Calculated properties

formula; space group; case; theory; remark; result
the reaction Rh(C2H4)2(Cp)* → Rh(C2H4)2* + (Cp)* on Rh(111) precovered with 5.1 H per nm²; -; 1.57 nm² cell; harmonic transition-state theory on rev-vdW-DF2; "this method missed its lab check on clean surfaces' barriers; the path may rise further; only an estimate, as no saddle converged; may be too fast, as any rise to the separated fragments isn't counted"; "log10 k_fwd (s⁻¹) at 200 °C 5.6; log10 k_fwd (s⁻¹) at 300 °C 6.8; log10 k_fwd (s⁻¹) at 400 °C 7.7"
scission of surface-bound HCOOH into surface-bound HCO and OH on Mo(321) predosed with Br to 6.3 atoms/nm²; -; 1.11 nm² cell; harmonic transition-state theory on optB88-vdW//rev-vdW-DF2; the same calculation in rev-vdW-DF2 missed its lab check on clean surfaces' barriers; "log10 k_fwd (s⁻¹) at 200 °C 10.6; log10 k_fwd (s⁻¹) at 300 °C 11.0; log10 k_fwd (s⁻¹) at 400 °C 11.3; log10 of the site-normalized backward rate constant in s⁻¹ at unit coverages, 300 °C -3.4"
GaAs; F-43m, no. 216; substitutional Ti on the Ga site at the As-core 90° Shockley partial, Burgers vector 1/6⟨112⟩, line along ⟨110⟩, glide plane (111), core structure: glide set, with the double-period reconstruction, one defect per 16.0 Å of line; r2SCAN; -; "nearest-neighbor distance of Ti in bulk, q = 0 2.51 angstrom; Lowdin charge of Ti, bulk defect in charge state 0 0.92 e; Hirshfeld moment on the Ti atom in the bulk crystal (q = 0) 0.88 μB; relaxation volume in the bulk, charge state 0 5.9 Å³"
first transition state in the aqueous cleavage of the Si-N bond of Si(OH)2F-NHSiH3 (a cluster model of silicon nitride) by HO2⁻ (keeping its O-O bond); -; "3 further explicit waters, etchant at 1 mol/L, associative path; at this point: Si-O forms"; B3LYP-D4/C-PCM; -; "Si–N distance to the leaving group 1.713 angstrom; unsigned wavenumber of the imaginary mode 123 cm^-1; length of the partially formed Si-O bond 2.364 angstrom; forming bond–leaving group bond angle 80 deg"
WCl6 on the fully Si–H terminated Si(111) surface; -; coverage 0.87 per nm², intact; r2SCAN+rVV10; the gap nearly closes, so it's sensitive to the cell and method; "min. nonbonded d(Cl···H), Cl in adsorbate, H in surface 2.88 angstrom; largest change in W-Cl bond length on adsorption 0.015 angstrom"
interstitial H in amorphous SnO2; -; charge +1, as a hydroxyl whose O is bonded to Sn at 1.99 Å, Sn at 2.06 Å, with the next O 1.35 Å from H; r2SCAN; "a learned potential made the glass; this method's wavenumbers just missed their lab check"; "harmonic O–H stretch wavenumber 1926 cm^-1; R_O-H 1.065 angstrom; Bader charge of H 0.65 e"
the reaction Si2Cl6* → 2 SiCl3* on Si-terminated tetragonal MoSi2(112) precovered with 16.9 Si per nm²; -; 1.24 nm² cell; harmonic transition-state theory on RPBE//rev-vdW-DF2; "the surface itself rearranges; the layer rearranges into a lower form than its reference; the layer has a lower arrangement that the search missed; counts from the reactant's rearranged layer; a lower path, on which other bonds change too, may exist; DFT didn't follow the whole path; may be too fast, as any rise to the separated fragments isn't counted; the reactant is unbound in this method, so this means little"; "log10 k_fwd (s⁻¹) at 200 °C 1.7; log10 k_fwd (s⁻¹) at 300 °C 3.6; log10 k_fwd (s⁻¹) at 400 °C 5.0"
4-atom Sb cluster on the β-Si3N4(10-10) surface terminated by 4.5 NH2 and 4.5 NH per nm²; -; unreacted with the surface; PBEsol; the same calculation in r2SCAN+rVV10 missed its lab check; energy of the non-flat (heaped or upright) geometry referenced to the flat-lying geometry -1.17 eV
the reactant complex of the gas-phase abstraction RuH2(PF3)4 + CH3 → RuH(PF3)4 + CH4; -; doublet; PBE0-D3(BJ)//ωB97X-D3(BJ); not checked against measurements; H − H(separated reactants) at 298 K -4.3 kJ mol⁻¹
amorphous In2O3; -; "O atom (neighbours In at 2.11 Å (which has 6 O), In at 2.21 Å (5 O), In at 2.29 Å (5 O), In at 2.38 Å (4 O); 2.97 Å from the defect) at an O vacancy holding one H (charge -1; as H on metal; the missing O was bonded to 4 In; nearest metals In at 1.9 Å, In at 2.2 Å, In at 2.4 Å, In at 2.4 Å and In at 3.4 Å)"; r2SCAN; "such values missed their lab check; a learned potential made the glass; it may ionize in a larger cell; metals trap two of the electrons, and in HSE06 such forms are almost never as stable as charge +1; includes a lasting rearrangement of the glass"; "nuclear quadrupole coupling constant C_Q of ¹⁷O 1.95 MHz; asymmetry parameter of the nuclear quadrupole interaction 0.40"
AlN; -; complex of a Mg dopant on an Al site and an Al vacancy (Mg_Al–V_Al), net spin 2 μB at charge +2 and 1 μB at charge +1, in a metastable form at charge +1; HSE06 + one-dimensional multiphonon theory; "the same atoms are lower as another defect; one charge is never the lowest (negative U); from an extrapolated curve; such values missed their lab check badly, and real capture can be far faster"; "direct non-radiative multiphonon capture cross-section for holes at room temperature, defect initially in charge state +1 7.7e-18 cm²; direct non-radiative multiphonon capture cross-section for holes at 150 K, defect initially in charge state +1 1e-18 cm²; direct non-radiative multiphonon capture cross-section for holes at 450 K, defect initially in charge state +1 1.8e-17 cm²; C_p (300 K, direct multiphonon capture, defect charge q = +1 before capture) 7.1e-11 cm³/s; apparent activation energy E_σ for hole capture at charge +1, from the cross-section near 300 K 0.06 eV"
SiO2/GaN(1-100) stack; -; "Ga atom (bonded to 3 N at 1.85 to 1.88 Å; 2.3 Å from the defect's centre; 1.0 Å into the GaN from the interface) at a Ga dangling bond (backed by three N) with added H (charge +2; 0.3 Å into the amorphous SiO2 from the interface) in a stack"; r2SCAN ΔSCF on HSE06 geometries; "atoms' shifts narrowly missed their lab check; one small model of the interface; the passivant doesn't stay bonded at the defect; a bond of the stack has broken; the defect has rebonded away from its first site"; Ga 2p core-level shift (CLS) referenced to the same atom in the defect-free cell 2.36 eV
Sc single atom + V_S(top) + V_S(bottom), nearest pair, in free-standing 1T-TiS2 monolayer; -; -; HSE06+rVV10 on r2SCAN+rVV10 geometries; "the same calculation in r2SCAN+rVV10 missed its lab check; the empty opening is metastable"; "transition-state energy for penetration relative to the free atom -4.25 eV; energy of the penetration transition state referenced to the adatom on the pristine sheet 1.22 eV"
dissociation of TiI4* into TiI3* and I* on the Al-terminated Al3Ti(110) surface precovered with 17.1 Al atoms/nm²; -; 1.4 nm² cell; harmonic transition-state theory on optB88-vdW//rev-vdW-DF2; "the same calculation in rev-vdW-DF2 missed its lab check on clean surfaces' barriers; the saddle has no imaginary mode on a rigid slab; may be too fast, as any rise to the separated fragments isn't counted"; log10 of the reactive sticking coefficient at 300 °C 0.0
θ-Al2O3; -; complex of an O vacancy and H at an interstitial site (V_O–H_i), charge 0, spin 1/2, on the O site with 3 Al at a mean 1.79 Å, about Cs symmetry, nucleus: O with 3 Al at 1.76 to 1.87 Å, 3.07 Å from the atom with the most spin; PBEsol on HSE06 geometries; this charge is never the stable one; "¹⁷O isotropic hyperfine coupling constant -16.0 MHz; anisotropic ¹⁷O hyperfine coupling constant b (A∥ = a + 2b) -2.35 MHz; ¹⁷O quadrupole coupling constant 2.89 MHz; net spin within the atom's Voronoi cell 0.027 electrons"
initially bare 4H-SiC(11-20), after adsorbing 7.5 Br per nm²; -; reaction 1/2 Br2(g) → Br(surface), 1.07 nm² cell; r2SCAN+rVV10; this method missed its lab check on metals; "mean differential reaction energy over the range from zero to this coverage -1.90 eV; coverage-averaged reaction energy, 3.7 nm⁻² → this coverage -1.80 eV"